Computed values

transition-state theory on optB88-vdW//r2SCAN+rVV10 run on TiN(111) surface with a full O monolayer at bulk-continuation N sites, one in three O present as O-H, reaction Ru(PhEt)(Et-chd) → Ru(PhEt)* + Et-chd (with further changes of bonds; Ru(PhEt)(Et-chd) = (1-ethyl-1,4-cyclohexadiene)(ethylbenzene)ruthenium), 0.93 nm² supercell, gas pressure 10 Pa (remark: r2SCAN+rVV10 missed its lab check on sticking probabilities; crowded by its periodic images; from a constrained structure, not a true saddle; other bonds change too; with estimated vibrations) finished: log10 of the net rate per site in s⁻¹ at 150 °C, ignoring competing reactions = -5.5, log10 of the net rate per site in s⁻¹ at 250 °C, ignoring competing reactions = -2.8, log10 of the net rate per site in s⁻¹ at 350 °C, ignoring competing reactions = -2.8, log10 of the net rate per site in s⁻¹ at 450 °C, ignoring competing reactions = -2.9
transition-state theory on rev-vdW-DF2//r2SCAN+rVV10 run on amorphous HfO2 with 6.7 OH per 100 Å² of surface, H2O adsorbed on a full inhibitor layer of benzotriazole (bound by benzotriazole + OH* → C6H4N3* + H2O; 4.2 per nm²), 1.19 nm² supercell, gas pressure 10 Pa (remark: r2SCAN+rVV10 missed its lab check on layers' densities and losses; one patch of a glass that a learned potential made) finished: log10(θ) at adsorption-desorption equilibrium for the intact molecule, 250 °C, reactions ignored = -3.9
transition-state theory on rev-vdW-DF2//r2SCAN+rVV10 run on clean tungsten (110) surface, reaction HfCpCl3 → Hf(C5H5)Cl2* + Cl* (HfCpCl3 = trichloro(cyclopentadienyl)hafnium) at a full inhibitor layer of butanethiol (bound by BuSH → C4H9S* + ½ H2; 6.1 per nm²), less one molecule per cell,, 1.48 nm² supercell, gas pressure 10 Pa (remark: not checked against measurements; from a constrained structure, not a true saddle; the inhibitors move aside, over an unknown barrier; the reference layer relaxed to a lower form; the top may be a constrained point on the way into the layer; with estimated vibrations) finished: log10 k_fwd (k_fwd in s⁻¹, adsorbed reactant) at 250 °C = -7.4
transition-state theory on ωB97M-V//r2SCAN+rVV10 run on SiOCH, modeled as methylated amorphous SiO2 with 2.8 Si-CH3 and 1.4 OH per nm², bis(1-dimethylamino-2-propoxo)nickel adsorbed, A = 1.45 nm² per cell (remark: not checked against measurements; one patch of a glass that a learned potential made; the slab may have a lower form) finished: activation energy for molecular desorption from the Arrhenius equation at 250 °C = 1.29 eV, log10 of the first-order rate constant for molecular desorption in s⁻¹ at 150 °C = 3.4, log10 of the first-order rate constant for molecular desorption in s⁻¹ at 250 °C = 6.4, log10 of the first-order rate constant for molecular desorption in s⁻¹ at 350 °C = 8.4, log10 of the first-order rate constant for molecular desorption in s⁻¹ at 450 °C = 9.8
transition-state theory on r2SCAN+rVV10 run on clean ruthenium (0001) surface, reaction Ta(NtBu)(NMe2)3 → Ta(NtBu)(NMe2)2* + NMe2* (Ta(NtBu)(NMe2)3 = (tert-butylimido)tris(dimethylamido)tantalum) at a full inhibitor layer of butanethiol (bound by BuSH → C4H9S* + ½ H2; 5.7 per nm²), 1.57 nm² supercell, gas pressure 10 Pa (remark: not checked against measurements; a surface atom is drawn up, over an unknown barrier; from a constrained structure, not a true saddle; the final products' energy is unknown; with estimated vibrations) finished: log10 of the net rate per site in s⁻¹ at 150 °C, ignoring competing reactions = -83.5, log10 of the net rate per site in s⁻¹ at 250 °C, ignoring competing reactions = -68.8, log10 of the net rate per site in s⁻¹ at 350 °C, ignoring competing reactions = -58.8
rev-vdW-DF2//r2SCAN+rVV10 run on clean copper (111) surface, reaction HfCp(NMe2)3 → Hf(C5H5)(NMe2)2* + NMe2* (HfCp(NMe2)3 = (cyclopentadienyl)tris(dimethylamido)hafnium) at a full inhibitor layer of isopropanol (bound by iPrOH → C3H7O* + ½ H2; 3.4 per nm²), less one molecule per cell,, A = 1.48 nm² per cell (remark: not checked against measurements; the inhibitors move aside, over an unknown barrier) finished: reaction energy to the adsorbed products, relative to the separated reactants = 1.20 eV
r2SCAN+rVV10 run on Si(110) surface with each topmost Si atom capped by one hydrogen atom, reaction Si-H* + RuCp2 → Si-Ru(C5H5)* + CpH (RuCp2 = bis(cyclopentadienyl)ruthenium), A = 1.25 nm² per cell (remark: not checked against measurements; the gaseous product is hardly bound there) finished: reaction energy to the adsorbed products, relative to the separated reactants = 1.65 eV